* cyclo-C(CH2)CHCHCHCH adsorption structure on Ru(0001): rev-vdW-DF2 (remark: this method missed its lab check on binding energies) harmonic free energy of adsorption at 10 Pa (200 °C) -2.43 eV, harmonic free energy of adsorption at 10 Pa (300 °C) -2.14 eV, harmonic free energy of adsorption at 10 Pa (400 °C) -1.86 eV
* MoOCl2 adsorbed on Mo(110): r2SCAN+rVV10//rev-vdW-DF2 (remark: the same calculation in rev-vdW-DF2 missed its lab check on binding energies; some starts fell apart, so it may be short-lived) harmonic free energy of adsorption at 10 Pa (200 °C) -3.77 eV, harmonic free energy of adsorption at 10 Pa (300 °C) -3.48 eV, harmonic free energy of adsorption at 10 Pa (400 °C) -3.19 eV